{"formula": "Ca3EuCl4F4", "sg": "P4mm", "xc": "DFT (r2SCAN)", "distance to the next valence band of its spin [eV]": 0.00}
{"formula": "CmH2I", "sg": "R-3m", "xc": "r2SCAN+rVV10", "distance to the next valence band of its spin [eV]": 0.73}
{"formula": "Cs2Li2FeO4", "sg": "P-1", "xc": "r2SCAN+U", "distance to the next valence band of its spin [eV]": 0.00}
{"formula": "Mn4(C2O4)(PO4)2·2H2O", "sg": "P2_1/c", "xc": "r2SCAN+U+rVV10", "distance to the next valence band of its spin [eV]": 0.00}